4H-SiC (space group P63mc), N on C's site next to a vacancy of C, 4H polytype, charge 0, Cs symmetry
functional: RPBE at r2SCAN's lattice
mean N–Si distance (defect N to 3 Si neighbours): 1.814 Å

reduced-density amorphous InGaZnO4 (ρ = 5.24 g cm⁻³), Ga atom (bonded to 4 O; 3.22 Å from the defect) at interstitial H (charge +1; as a hydroxyl; nearest metals Zn at 2.6 Å, Zn at 2.6 Å, In at 2.8 Å, In at 2.9 Å and Ga at 3.2 Å)
functional: LAK on r2SCAN geometries
remark: such values missed their lab check; a learned potential made the glass
⁷¹Ga quadrupolar coupling constant C_Q: 20.8 MHz

two-atom system of uncharged S and As in free space, lowest electronic state found, head-on collision, by centre-of-mass energy
functional: scalar-relativistic CCSD(T)
remark: not checked against measurements
closest-approach distance at 1 eV: 1.606 Å
closest-approach distance at 3 eV: 1.549 Å
closest-approach distance at 10 eV: 1.423 Å
closest-approach distance at 30 eV: 1.238 Å
closest-approach distance at 100 eV: 0.970 Å
closest-approach distance at 300 eV: 0.722 Å

hydroxylated monoclinic HfO2 (-111) facet with 2.3 terminal OH and 2.3 μ-OH groups per nm², O atom (bonded to P, and to Hf of the surface) of intact adsorbed BuPO3H2, coverage 0.76 per nm²
functional: r2SCAN+rVV10
remark: at best metastable, as a reacted form is lower
internuclear distance of the oxygen-phosphorus bond: 1.51 Å
adsorbate–substrate bond distance d(O–Hf): 2.11 Å
Δz above the uppermost heavy atom of the adsorbate-free surface: 0.3 Å

gas-phase reaction Si(CH3)3(N(CH3)2) → Si(CH3)3(N(CH2)(CH3)) + H
functional: ωB97M(2)//PBE0-D3(BJ)
remark: not checked against measurements
heat of reaction, ΔH, at 298 K: 379.1 kJ/mol

gas-phase reaction AlH2(OSiMe3) → AlH + SiMe3(OH)
functional: ωB97M(2)//PBE0-D3(BJ)
remark: not checked against measurements
ΔrH(298 K): 272.0 kJ/mol

InMe3 adsorbed on fluorinated wurtzite ZnO(10-10), with 11.9 F per nm², coverage 0.75 per nm², intact
functional: HSE06-D3//r2SCAN+rVV10
remark: not checked against measurements; partly dissociated, with a bond stretched by over 18%; the surface is metastable, as it has a lower form; at best metastable, as a reacted form is lower in r2SCAN+rVV10; a bond of the surface opens
E_ad (negative values indicate attraction to the surface): -1.23 eV

the fcc Ir(111) / δ-Ni2Si(010) junction, listed from the bottom up, matched at 11:2 surface cells, strained by up to 2%, each crystal's close-packed rows turned from the last one's by 1°
functional: RPBE
remark: the same calculation in r2SCAN missed its lab check; an idealized interface
work of adhesion between the lower Ir and the upper Ni2Si: 3.47 J/m^2

Ir (space group #225), boron displaced off-center from the iridium lattice site
functional: RPBE
remark: not checked against measurements
formation energy relative to the most stable B site: 0.56 eV

amorphous phase of Al2SiO5, reaction Si-O + HF → Si-F + H-O of one molecule with one Si-O bond, at one 1.57 Å bond picked for a low transition state, with the attacked Si bonded to 4 O, and the leaving O to 1 Si and 1 Al at an angle of 121° to the bond
functional: rev-vdW-DF2 on r2SCAN+rVV10 geometries
remark: not checked against measurements; a learned potential made the glass; other bonds change too; the search is unsure in glasses with a metal
E(pre-reaction complex) − E(empty glass) − E(free molecule): -0.17 eV

gas-phase dissociative ionization e⁻ + Ir(hfac)(C2H4)2 → Ir(C2H4)2⁺ + hfac + 2 e⁻, hfac: hexafluoroacetylacetonato
functional: PBE0-D3(BJ)//ωB97X-D3(BJ)
remark: not checked against measurements; a ground state's spin is unsure
thermodynamic threshold energy at 0 K: 11.49 eV

non-crystalline SiO2 with 4.1 surface OH groups per square nanometer, MoCl5 adsorbed on a full inhibitor layer of 2,2,6,6-tetramethyl-3,5-heptanedione (enol) (bound by Hthd + OH* → C11H19O2* + H2O; 1.4 per nm²), 1.45 nm² cell, gas at 10 Pa
functional: transition-state theory on r2SCAN+rVV10
remark: not checked against measurements; one patch of a glass that a learned potential made; the reference layer relaxed to a lower form; the slab has a lower form; with estimated vibrations
log10 θ_mol,eq (fractional, non-reactive) at 400 °C: -8.6

gaseous SeH(tBu)⁺, doublet, cation of: (tert-butyl)hydridoselenium
functional: ωB97X-D3(BJ)
zero-point energy: 3.523 eV

gas-phase dissociative electron attachment e⁻ + GeMe2I2 → GeMeI2 + CH3⁻
functional: CCSD(T)//ωB97X-D3(BJ)
remark: not checked against measurements
thermodynamic threshold energy at 0 K: 3.18 eV

Co_5 cluster on graphene, lowest heaped or upright form
functional: r2SCAN+rVV10
closest Co···Co contact within the cluster: 2.29 Å
shortest adsorbate–C(surface) distance: 2.05 Å
q_B(cluster): 0.58 e
sum of the Hirshfeld spin moments of the cluster atoms: 11.0 Bohr magnetons
cluster/support interaction energy with the isolated cluster kept at its adsorbed geometry (positive for attraction): 1.62 eV

bare TiN(100), inhibitor layer of pivalic acid (bound by tBuCOOH → C5H9O2* + ½ H2), 1.78 nm² cell
functional: r2SCAN+rVV10
remark: this method missed its lab check on layers' densities and losses; its electronic state is in doubt
saturation coverage, until sites run out or further molecules gain over 2.0 eV less than the first: 3.9 molecules per nm²

gas-phase proton-transfer reaction Al(CH3)3 + N2H4 → Al(NH2NH)(CH3)2 + CH4
functional: ωB97X-D3(BJ)
Δ‡S at 298 K and 1 bar (singlet PES, referenced to separated reactants): -162.0 J/(mol K)
ΔZPE‡ (singlet, relative to separated reactants): -3.2 kJ/mol

one added water molecule (whole or as two hydroxyls) in amorphous Ga2O3, at a site beside a void where it rests at charge 0 as two hydroxyls, with O bonded to Ga at 1.90 Å, Ga at 1.97 Å, and O bonded to Ga at 1.91 Å, Ga at 2.02 Å
functional: DD-PBE0
remark: a learned potential made the glass; not checked against measurements, and a related check on crystals missed; one site in one model
energy of the hydroxyl pair with respect to the undissociated molecule: -0.39 eV

two-atom system of uncharged Kr and Os in free space, lowest electronic state found, head-on collision, by centre-of-mass energy
functional: scalar-relativistic CCSD(T)
remark: not checked against measurements; lacks spin-orbit coupling, which matters here; less sure, as one determinant describes the pair poorly
closest-approach distance at 3 eV: 2.064 Å

cassiterite (SnO2), H-on-O substitution, charge +1, no free-carrier scattering, 1e20 defects/cm³, averaged over directions
functional: HSE06 (partly with r2SCAN force constants) + T-matrix and Boltzmann transport
remark: the same calculation in r2SCAN missed its lab check on dopants that give free carriers; the defect's scattering is probably a little low
lattice contribution to thermal conductivity at 300 K including boundary scattering with L_b = 20 nm: 10.6 W/mK
lattice contribution to thermal conductivity at 300 K including boundary scattering with L_b = 100 nm: 17.7 W/mK
lattice contribution to thermal conductivity at 300 K including boundary scattering with L_b = 1000 nm: 24.7 W/mK

aqueous cleavage of the Si-O bond of Si(OH)2(O⁻)-OSiH3 (a cluster model of SiO2 in an alkali) by OH⁻, 3 further explicit waters, etchant at 1 mol/L, associative path
functional: r2SCAN-D4/SMD//B3LYP-D4
remark: this method missed its lab check; the change with temperature is unreliable; continuum solvation is poor at so high a charge
log10(k_Eyring/s⁻¹) per bond at 80 °C with 1 mol/L etchant: 4.2

amorphous In-Ga-Zn oxide (In:Ga:Zn = 3:1:2), defect-free, quenched sample 1
functional: LAK ΔSCF on r2SCAN geometries
remark: such values missed their lab check; a learned potential made the glass
shift of the mean ΔBE (O 1s − In 3d) from its value in crystalline In2O3: -0.05 eV
change in mean [BE(O 1s) − BE(Ga 2p)] vs. crystalline β-Ga2O3: -0.44 eV
shift of the mean ΔBE (O 1s − Zn 2p) from its value in crystalline ZnO: -0.45 eV

the aqueous cleavage of the In-P bond of InCl2(H2O)-PH2 (a cluster model of InP) by HCl, 3 further explicit waters, etchant at 1 mol/L, its parts already together, a path on which the metal first binds the new group
functional: PBE0-D3(BJ)/SMD//B3LYP-D4
remark: this method missed its lab check; includes the metal's uptake of water; the metal may hold too few waters
Gibbs free energy of association of the separated reactants into the reactant complex at 25 °C: 11.9 kJ/mol
Gibbs energy of activation Δ‡G for TS1 measured from the isolated reactants (formation of the In-Cl bond, 25 °C): 23.2 kJ/mol
free energy of intermediate 1 (bond not yet cleaved, new ligand other than water bound to the metal) at 25 °C with respect to the separated reactants: -22.3 kJ/mol
G_rel of the 2nd TS (H transfer, 25 °C, reference: reactants at infinite separation): 19.3 kJ/mol
Gibbs free energy change at 25 °C from the separated reactants to the second intermediate, with the bond intact and a new non-water ligand on the metal center: -15.4 kJ/mol
ΔG(separated reactants → In-P cleavage TS3) at 25 °C: 4.0 kJ/mol

aq. HO2⁻ oxidation of GeH(OH)2-SiH3 (Ge-Si bond, cluster model for SiGe), 3 further explicit waters, etchant at 1 mol/L, multistep oxidation
functional: r2SCAN-D4/SMD//B3LYP-D4
remark: this method missed its lab check; the change with temperature is unreliable; ωB97M-V's barriers for Ge and SiGe are far above those from measured etch rates
log10(k_Eyring/s⁻¹) per bond at 80 °C with 1 mol/L etchant: 9.0

bare Cu(111) surface, reaction Hf(NEtMe)4 → C12H31HfN4* + H* (by C-H scission; Hf(NEtMe)4 = tetrakis(ethylmethylamido)hafnium) at a full inhibitor layer of butylphosphonic acid (bound by BuPO3H2 → PC4H10O3* + ½ H2; 5.4 per nm²), 1.48 nm² cell, gas at 10 Pa
functional: transition-state theory on r2SCAN+rVV10
remark: not checked against measurements; a surface atom is drawn up, over an unknown barrier; from a constrained structure, not a true saddle; the final products' energy is unknown; with estimated vibrations
log10 of net reaction events per site per second at 150 °C, disregarding competing reactions: -46.0
log10 of net reaction events per site per second at 250 °C, disregarding competing reactions: -38.1
log10 of net reaction events per site per second at 350 °C, disregarding competing reactions: -32.6

lanthanum-doped GaN, hexagonal BN-like polymorph with planarity enforced, 16.7% cation-site doping, clamped to the wurtzite phase's (0001) plane at +1% biaxial strain, one quasi-random Ga40La8N48 cell
functional: LDA
remark: not checked against measurements
a-axis lattice parameter: 3.318 Å
c lattice parameter: 5.251 Å

Ru(cymene)(tmm) adsorbed on Ru(0001), cymene: p-cymene, tmm: trimethylenemethane
functional: optB88-vdW//rev-vdW-DF2
remark: the same calculation in rev-vdW-DF2 missed its lab check
adsorption energy, with more negative values meaning stronger binding: -1.74 eV
formation energy, ΔE_form, using solid Ru, CH4 gas and H2 gas as references: 12.58 eV

amorphous In-Zn-O with In:Zn = 2:1, O atom (bonded to 3 In and 1 Zn at 1.96 to 2.56 Å), defect-free, quenched sample 2
functional: HSE06 on r2SCAN geometries
remark: such values missed their lab check; a learned potential made the glass
¹⁷O quadrupole coupling C_Q (eQV_zz/h): 2.47 MHz

amorphous In-Zn-O with In:Zn = 1:5, Zn atom (bonded to 4 O; 3.63 Å from the defect) at an O vacancy holding one H (charge +1; as H on metal; the missing O was bonded to 1 In and 4 Zn; nearest metals Zn at 1.8 Å, Zn at 2.2 Å, In at 2.2 Å, Zn at 2.6 Å and Zn at 2.7 Å)
functional: r²SCAN
remark: not checked against measurements; a learned potential made the glass; without the cell's charged background, about 0.2 eV higher per unit of positive charge; with the core hole its sign may differ
initial-state Zn 1s binding energy relative to the average for zinc in the defect-free film: -0.29 eV
initial-state Zn 1s core-level binding energy shift relative to the same atom in the defect-free structure: 0.00 eV

wurtzite AlN (space group P63mc), interstitial N, charge +1, Cs symmetry, atom: the defect's N, with 1 N and 2 Al as neighbours
functional: r²SCAN
Einstein frequency along the stiffest axis (all other atoms fixed): 1108 cm^-1
single-atom vibrational frequency along the axis of intermediate stiffness with all other atoms frozen: 621 cm^-1
Einstein-oscillator wavenumber ν̃_E for one atom vibrating along its axis of smallest force constant in an otherwise rigid lattice: 274 cm^-1

gaseous BMe2(StBu)⁻, doublet, anion of: (tert-butanethiolato)dimethylborane
functional: ωB97X-D3(BJ)
remark: the ion is at best metastable
distance from the boron centre to a ligand carbon atom: 1.613 Å
interatomic distance d(B-S): 1.861 Å
carbon–boron–carbon angle: 117 °
θ_min(C–B–S): 119 °
maximum C-B-S angle: 120 °

gas-phase dissociation MoCl3(NCMe)2 → MoCl2(NCMe)2 + Cl, NCMe: acetonitrile
functional: r2SCAN-D4//ωB97X-D3(BJ)
remark: not checked against measurements
BDE(0 K): 3.54 eV